Calculated properties

We ran hybrid DFT (HSE06) on TlAgTeCl6 in P312 and found that its calculated band gap is 2.98 eV.